According to PET-OMat-S (machine-learned potential), Rh2Sn (Pnma) (ε_[010] = +2%, uniaxial) has an energy relative to the unstrained structure of 2.817 meV per atom and a uniaxial tensile stress (negative in compression) of 2.820 GPa.
At the PBE+U level, Mo4Mn2TlO17 (P-3m1) shows a ΔHf of -1.8 eV/atom.
According to PET-MAD-S 1.6 (machine-learned potential), Li2BaSrH6 (P4/mmm) has an average volume per atom of 12 A^3/atom.
At the LDA level, ZrTiSe4 (P-3m1) shows a D(E) averaged from about 0.2 eV below to about 0.2 eV above EF of 0.244 states/eV per atom, a Voigt–Reuss–Hill shear modulus of 30.84 GPa, an E_Hill of 75.52 GPa, a stiffness matrix element C11 of 119.1 GPa, a stiffness matrix element C12 of 25.84 GPa and a stiffness matrix element C13 of 17.56 GPa.